First-principles data

Task: estimate the HISS result for hexagonal Be5Zr intermetallic (space group #191).
Answer: calculated VBM–CBM gap 0.00 eV